Computed values

When an initially bare α-MoO3(010) slab carrying 10.8 adsorbed HBr per nm² (1.29 nm² surface cell) is calculated with r2SCAN+rVV10 (remark: a rebuilt layer, which a real surface needn't reach; from a provisional projection; the slab may be too thin), the mean Br-Mo ICOHP for added bromine bonded to 1 Mo is -4.27 eV and the ICOBI_avg (Br–Mo) for added Br with 1 Br–Mo bonds is 0.96.